Simulation summary

crystal; symmetry; case; theory; remark; result
La/Ta co-substituted Pca2₁ HfO2 (La on 6.25% of cation sites, Ta on 6.25% of cation sites); -; clamped to the polar phase's (001) plane at 0% biaxial strain, in its own lowest orientation, one quasi-random Hf28La2Ta2O64 cell; PBEsol; not checked against measurements; "shortest edge of the pseudocubic cell 5.057 Å; middle edge of the pseudocubic cell 5.078 Å; longest edge of the pseudocubic cell 5.251 Å"
loss of one F atom from adsorbed AlH2F to the Al/Ru-terminated RuAl(110) surface, leaving AlH2* and F*; -; -; harmonic transition-state theory on RPBE//rev-vdW-DF2; -; "log10 of the forward rate constant in s⁻¹ (200 °C) -5.2; log10 of the forward rate constant in s⁻¹ (300 °C) -1.9; log10 of the forward rate constant in s⁻¹ (400 °C) 0.3; log10 of the backward rate constant in s⁻¹ (300 °C, per site at unit coverages) 13.1; log10 of the reaction probability per collision from the gas (300 °C) 0.0"
monoclinic hafnium(IV) oxide; P21/c, No. 14; F–Sc defect pair (FO–ScHf), charge -1, spin 1/2, on the O site with 3 Hf at a mean 2.08 Å, about C1 symmetry, nucleus: Hf with 7 O at 2.05 to 2.24 Å, 3.39 Å from the atom with the most spin; DD-PBE0 on HSE06 geometries; "hardly checked against measurements for such a metal; the orbital term is left out, and may be large; the isotropic part lacks core polarization"; "isotropic ¹⁷⁷Hf hyperfine coupling a 19.7 MHz; axial ¹⁷⁷Hf hyperfine coupling b (A∥ = a + 2b) -1.02 MHz"
cubic RuSi (ruthenium monosilicide); Pm-3m, No. 221; In interstitial (In_i); r2SCAN; "not checked against measurements; it pushes an atom of Si off its site"; solution energy (against bulk In) 8.09 eV
4H-carborundum; -; Ru interstitial (Ru_i), net spin 0 μB at charge +2 and 1 μB at charge +1; DD-r2SCAN; such values missed their lab check; emission width at 0 K (hole capture at charge +1) 0.42 eV
MoP; P-6m2; F trapped at a vacancy of Mo, F next to 2 Mo and 4 P; r2SCAN; -; "shortest F-Mo distance 2.12 Å; shortest F-P distance 2.47 Å; distance of F from the nearest ideal Mo site (a vacated one) 1.52 Å"
In-Ga-Zn oxide (amorphous, 1:4:1 metal atomic ratio); -; "Ga atom (bonded to 4 O; 3.96 Å from the defect) at interstitial H (charge -1; as a hydroxyl; nearest metals Ga at 2.5 Å, Ga at 2.6 Å, In at 2.8 Å, Ga at 2.8 Å and Ga at 3.6 Å)"; r2SCAN; "not checked against measurements; a learned potential made the glass; metals trap two of the electrons, and in HSE06 such forms are almost never as stable as charge +1; without the cell's charged background, about 0.2 eV higher per unit of positive charge; with the core hole its sign may differ"; "initial-state Ga 1s binding-energy shift (relative to its element's mean in the defect-free film) -0.13 eV; initial-state Ga 1s binding-energy shift (relative to the same atom without the defect) -0.06 eV"
interstitial H near the interface of amorphous Al2O3 on bixbyite In2O3(001); -; 1.3 Å into the bixbyite In2O3 from interface 2, bonded to 1 O at charge +1, bonded to 1 In at charge -1, Fermi level at the VBM of bixbyite In2O3, against H2 molecules; r2SCAN; "one site in one model; its depth differs with its charge; not checked against measurements"; formation energy (charge -1) 4.22 eV